At the r2SCAN+rVV10 level, La4SbAsS2 in P2/m shows a La 5d contribution to N(EF) in states per eV per La atom of 0.57, a La 4f contribution to N(EF) in states per eV per La atom of 0.11, a Sb 5s contribution to N(EF) in states per eV per Sb atom of 0.001, a Sb 5p contribution to N(EF) in states per eV per Sb atom of 0.11, an As 4s contribution to N(EF) in states per eV per As atom of 0.001 and an As 4p contribution to N(EF) in states per eV per As atom of 0.082.
At the r2SCAN level, Ra2YIrO6 in Fm-3m shows a Ra 6d contribution to N(EF) in states per eV per Ra atom of 0.050, an Y 4d contribution to N(EF) in states per eV per Y atom of 0.11, an Ir 5d contribution to N(EF) in states per eV per Ir atom of 1.63 and an O 2p contribution to N(EF) in states per eV per O atom of 0.18.
According to r2SCAN+rVV10, La6Ge2Bi3Te in C2/m has a La 5d contribution to N(EF) in states per eV per La atom of 0.30, a La 4f contribution to N(EF) in states per eV per La atom of 0.086, a Ge 4s contribution to N(EF) in states per eV per Ge atom of 0.003, a Ge 4p contribution to N(EF) in states per eV per Ge atom of 0.95, a Bi 6s contribution to N(EF) in states per eV per Bi atom of 0.003 and a Bi 6p contribution to N(EF) in states per eV per Bi atom of 0.45.
At the r2SCAN level, YCoAl11 in C2/m shows an Y 4d contribution to N(EF) in states per eV per Y atom of 0.62, a Co 3d contribution to N(EF) in states per eV per Co atom of 0.83 and an Al 3p contribution to N(EF) in states per eV per Al atom of 0.23.
According to r2SCAN+rVV10, LaCuBi2 in P4/nmm has a La 5d contribution to N(EF) in states per eV per La atom of 0.21, a La 4f contribution to N(EF) in states per eV per La atom of 0.11, a Cu 3d contribution to N(EF) in states per eV per Cu atom of 0.071, a Bi 6s contribution to N(EF) in states per eV per Bi atom of 0.021 and a Bi 6p contribution to N(EF) in states per eV per Bi atom of 0.38.
At the r2SCAN level, Sc6Ni18Si11 in Immm shows a Sc 3d contribution to N(EF) in states per eV per Sc atom of 0.42, a Ni 3d contribution to N(EF) in states per eV per Ni atom of 0.38 and a Si 3p contribution to N(EF) in states per eV per Si atom of 0.24.
At the r2SCAN level, ScPd5Cu2 in Pbam shows a Sc 3d contribution to N(EF) in states per eV per Sc atom of 0.17, a Pd 4d contribution to N(EF) in states per eV per Pd atom of 0.18 and a Cu 3d contribution to N(EF) in states per eV per Cu atom of 0.074.
At the r2SCAN level, CuGeP2 in I-42d shows a Cu 3d contribution to N(EF) in states per eV per Cu atom of 0.45, a Ge 4s contribution to N(EF) in states per eV per Ge atom of 0.022, a Ge 4p contribution to N(EF) in states per eV per Ge atom of 0.13 and a P 3p contribution to N(EF) in states per eV per P atom of 0.70.
According to r2SCAN, Ca3PdAl3Ge2 in P-62m has a Ca 3d contribution to N(EF) in states per eV per Ca atom of 0.27, a Pd 4d contribution to N(EF) in states per eV per Pd atom of 0.077, an Al 3p contribution to N(EF) in states per eV per Al atom of 0.33, a Ge 4s contribution to N(EF) in states per eV per Ge atom of 0.010 and a Ge 4p contribution to N(EF) in states per eV per Ge atom of 0.34.
According to r2SCAN, Rh3Ge in I4/mcm has a Rh 4d contribution to N(EF) in states per eV per Rh atom of 0.96, a Ge 4s contribution to N(EF) in states per eV per Ge atom of 0.064 and a Ge 4p contribution to N(EF) in states per eV per Ge atom of 0.11.
According to r2SCAN, NiCu5Au6 in Immm has a Ni 3d contribution to N(EF) in states per eV per Ni atom of 0.90, a Cu 3d contribution to N(EF) in states per eV per Cu atom of 0.10 and an Au 5d contribution to N(EF) in states per eV per Au atom of 0.097.
At the r2SCAN level, CuInBi in F-43m shows a Cu 3d contribution to N(EF) in states per eV per Cu atom of 0.12, an In 5s contribution to N(EF) in states per eV per In atom of 0.21, an In 5p contribution to N(EF) in states per eV per In atom of 0.35, a Bi 6s contribution to N(EF) in states per eV per Bi atom of 0.078 and a Bi 6p contribution to N(EF) in states per eV per Bi atom of 0.43.
According to r2SCAN, Pt9Sn2Sb in P4/mmm has a Pt 5d contribution to N(EF) in states per eV per Pt atom of 0.26, a Sn 5s contribution to N(EF) in states per eV per Sn atom of 0.011, a Sn 5p contribution to N(EF) in states per eV per Sn atom of 0.17, a Sb 5s contribution to N(EF) in states per eV per Sb atom of 0.042 and a Sb 5p contribution to N(EF) in states per eV per Sb atom of 0.46.
According to r2SCAN, Pd3CuSb in P21/m has a Pd 4d contribution to N(EF) in states per eV per Pd atom of 0.21, a Cu 3d contribution to N(EF) in states per eV per Cu atom of 0.11, a Sb 5s contribution to N(EF) in states per eV per Sb atom of 0.071 and a Sb 5p contribution to N(EF) in states per eV per Sb atom of 0.36.
At the r2SCAN level, Pt2InGe in Pbcm shows a Pt 5d contribution to N(EF) in states per eV per Pt atom of 0.21, an In 5s contribution to N(EF) in states per eV per In atom of 0.087, an In 5p contribution to N(EF) in states per eV per In atom of 0.31, a Ge 4s contribution to N(EF) in states per eV per Ge atom of 0.068 and a Ge 4p contribution to N(EF) in states per eV per Ge atom of 0.36.
According to r2SCAN, Mn2Ga2Si in P-3m1 has a Mn 3d contribution to N(EF) in states per eV per Mn atom of 0.66, a Ga 4s contribution to N(EF) in states per eV per Ga atom of 0.028, a Ga 4p contribution to N(EF) in states per eV per Ga atom of 0.21 and a Si 3p contribution to N(EF) in states per eV per Si atom of 0.15.
At the r2SCAN level, Y4Rh7Sb6 in Im-3m shows an Y 4d contribution to N(EF) in states per eV per Y atom of 0.39, a Rh 4d contribution to N(EF) in states per eV per Rh atom of 0.62, a Sb 5s contribution to N(EF) in states per eV per Sb atom of 0.049 and a Sb 5p contribution to N(EF) in states per eV per Sb atom of 0.25.
At the r2SCAN level, MnCo2GaN in P4/mmm shows a Mn 3d contribution to N(EF) in states per eV per Mn atom of 0.49, a Co 3d contribution to N(EF) in states per eV per Co atom of 0.82, a Ga 4s contribution to N(EF) in states per eV per Ga atom of 0.069, a Ga 4p contribution to N(EF) in states per eV per Ga atom of 0.15 and a N 2p contribution to N(EF) in states per eV per N atom of 0.13.
According to r2SCAN, Ca2Au9Sn in R-3m has a Ca 3d contribution to N(EF) in states per eV per Ca atom of 0.23, an Au 5d contribution to N(EF) in states per eV per Au atom of 0.068, a Sn 5s contribution to N(EF) in states per eV per Sn atom of 0.045 and a Sn 5p contribution to N(EF) in states per eV per Sn atom of 0.77.
According to r2SCAN, Sr5Pd2Zn5 in C2/m has a Sr 4d contribution to N(EF) in states per eV per Sr atom of 0.68, a Pd 4d contribution to N(EF) in states per eV per Pd atom of 0.11 and a Zn 3d contribution to N(EF) in states per eV per Zn atom of 0.005.
According to r2SCAN, PrPtSn in Pnma has a Pr 5d contribution to N(EF) in states per eV per Pr atom of 0.64, a Pt 5d contribution to N(EF) in states per eV per Pt atom of 0.26, a Sn 5s contribution to N(EF) in states per eV per Sn atom of 0.035 and a Sn 5p contribution to N(EF) in states per eV per Sn atom of 0.48.
At the r2SCAN level, BaCaPdSi3 in Fmmm shows a Ba 5d contribution to N(EF) in states per eV per Ba atom of 0.40, a Ca 3d contribution to N(EF) in states per eV per Ca atom of 0.36, a Pd 4d contribution to N(EF) in states per eV per Pd atom of 0.27 and a Si 3p contribution to N(EF) in states per eV per Si atom of 0.47.
At the r2SCAN level, Pd5Te in Cmmm shows a Pd 4d contribution to N(EF) in states per eV per Pd atom of 0.54, a Te 5s contribution to N(EF) in states per eV per Te atom of 0.071 and a Te 5p contribution to N(EF) in states per eV per Te atom of 0.53.
According to r2SCAN, HfTaP in Pnma has a Hf 5d contribution to N(EF) in states per eV per Hf atom of 0.59, a Ta 5d contribution to N(EF) in states per eV per Ta atom of 0.56 and a P 3p contribution to N(EF) in states per eV per P atom of 0.093.